Within RPBE//rev-vdW-DF2, the decomposition of surface-bound HCOOH to surface-bound HCOO and H on Mo(110) with 4.5 coadsorbed N(CH3)2 per nm² (1.12 nm² surface supercell) (remark: the barrier may be too high, as the path starts above the reactants' lowest state; the layer rearranges into a higher form than its reference, and a lower one may exist; any barrier to entering the layer is left out) is found to have a transition-state energy referenced to the vapour-phase reactant of 0.60 eV.